Computed values

amorphous InGaZnO4 of low density (4.75 g/cm³), Zn atom (bonded to 4 O; 2.77 Å from the defect) at interstitial H (charge -1; as a hydroxyl; nearest metals In at 2.5 Å, Zn at 2.6 Å, In at 2.8 Å, Zn at 2.8 Å and Zn at 2.8 Å)
functional: r²SCAN
remark: not checked against measurements; a learned potential made the glass; metals trap two of the electrons, and in HSE06 such forms are almost never as stable as charge +1; includes a lasting rearrangement of the glass; without the cell's charged background, about 0.2 eV higher per unit of positive charge; with the core hole its sign may differ
initial-state zinc 1s core-electron binding energy minus its mean value in the film without defects: 0.33 eV
initial-state Zn 1s core-level binding energy shift relative to the same atom in the defect-free structure: 0.15 eV